DFT results

| compound | case | method | remark | result |
|---|---|---|---|---|
| bare Ta(110) | surface Ta atom (bonded to H and 10 Ta, and to Si of the adsorbate; 0.1 Å above the adsorbate-free surface's top heavy atom) beside reacted SiH(NMe2)3 (split into C6H18N3Si (on Ta) and H (on Ta)), coverage 0.81 per nm² | PBEsol ΔSCF on r²SCAN+rVV10 geometries | its lab check passed, but had no case like this; other products may be lower | Ta 4f7/2 BE (vs. E_F, one-point calibration to experiment) 21.86 eV; Ta 4f7/2 CLS relative to the substrate component 0.30 eV |
| clean, distorted cubic TaN(100) surface | surface Ta atom (bonded to 5 N, and to Cl of the adsorbate; 0.6 Å below the adsorbate-free surface's top heavy atom; one of 3 alike) beside reacted InCl3 (split into Cl2In (on Ta) and Cl (on Ta)), surface coverage 0.65 nm⁻² | PBEsol ΔSCF on r²SCAN+rVV10 geometries | its lab check passed, but had no case like this; the thin slab distorts; the surface is metastable, as it has a lower form; the slab is probably too thin, so it may be 0.4 eV off; its calibration, in a metal, may not carry over; other products may be lower | Ta 4f7/2 BE (vs. E_F, one-point calibration to experiment) 23.89 eV |